Computed values

* CaHg3BrF (P4/nmm, tetragonal): r²SCAN modulus of elasticity in shear 10 GPa, Young's modulus 24 GPa
* cesium aluminate(110) (I4/mmm, tetragonal): r²SCAN surface energy 0.77 J/m^2
* Al3Ge2As3 (R3m, rhombohedral): r²SCAN atomic volume 23.0 Å^3/atom
* ordered TiGe0.5Si1.5 (C2, monoclinic): r²SCAN calculated density 4.85 g/cc, decomposition energy ΔE_d (compound minus competing phases) 67 meV/atom, E_coh 5.01 eV per atom, density of states at the Fermi level 0.36 per eV per atom
* In2SiTe (I-42d, tetragonal): HSE06 theoretical band-gap energy 1.10 eV
* ScNbB4(011) (Immm, orthorhombic): r²SCAN surface energy 2.90 J/m^2
* Cu2Pd3O8 (C2/m, monoclinic): Meep, on r²SCAN+U with the gap of HSE06 wire-grid extinction ratio (ER) at λ = 248 nm 32.6 dB, WGP transmittance at 248 nm 45 %
* RaCdSiS4 (Ama2): r²SCAN+rVV10 calculated density 4.36 g/cc, decomposition energy ΔE_d (compound minus competing phases) 1 meV/atom, E_coh 4.21 eV per atom
* GaGe (Cmcm): G₀W₀@r²SCAN hot-electron lifetime at 2 eV (G0W0) 13.4 fs, G₀W₀ IMFP for 2 eV electrons 15.1 nm, G₀W₀ IMFP for 5 eV electrons 2.8 nm, hot-hole lifetime at 2 eV (G0W0) 8.0 fs, inelastic scattering length of holes at 2 eV in the G0W0 approximation 7.6 nm
* wurtz-kesterite copper zinc silicon sulfide: HSE06 E_form -0.70 eV per atom
* Sc2Nb2VIn (P4/mmm), (110) surface: PBEsol surface energy 1.56 J/m^2
* CoPdCu2 (P-6m2, hexagonal): r²SCAN calculated density 9.76 g/cc, decomposition energy ΔE_d (compound minus competing phases) 156 meV/atom, E_coh 4.08 eV per atom, density of states at the Fermi level 0.44 per eV per atom